First-principles data

With r²SCAN, we obtain for a vacancy of N next to a vacancy of Si in β-Si3N4 (P63/m) (charge -3, on the N site with 3 Si at 1.73 Å) (remark: such values missed their lab check) an initial-state N 1s binding-energy shift from the perfect crystal (one atom 2.2 Å from the defect's centre) of -3.58 eV, an initial-state N 1s binding-energy shift from the perfect crystal (mean over 2 atoms 2.3 Å from the defect's centre) of -3.89 eV, an initial-state N 1s binding-energy shift from the perfect crystal (one atom 2.7 Å from the defect's centre) of -1.30 eV, an initial-state N 1s binding-energy shift from the perfect crystal (mean over 2 atoms 3.0 Å from the defect's centre) of -1.38 eV, an initial-state N 1s binding-energy shift from the perfect crystal (mean over 2 atoms 3.1 Å from the defect's centre) of -1.19 eV and an initial-state N 1s binding-energy shift from the perfect crystal (mean over 2 atoms 3.4 Å from the defect's centre) of -1.14 eV.
With r²SCAN, we obtain for the ($\mathrm{H_{i}}$–$\mathrm{V_{N}}$) defect complex in wurtzite aluminium nitride (charge -2) (remark: such values missed their lab check) an initial-state N 1s binding-energy shift from the perfect crystal (one atom 3.8 Å from the defect's centre) of -0.72 eV and an initial-state N 1s binding-energy shift from the perfect crystal (one atom 3.9 Å from the defect's centre) of -0.76 eV.